| compound | theory | work of separation per unit area [J/m²] | shortest interfacial contact distance [Å] | interface dipole barrier [eV] |
|---|---|---|---|---|
| MgI₂(0001)/K₂HgO₂(110) interface | r2SCAN+rVV10 | 0.213 | 3.58 | 0.0998 |